DFT results

1. CsGaP in Immm: HSE06 hybrid DFT (remark: doubtful) theoretical band gap 0.4 eV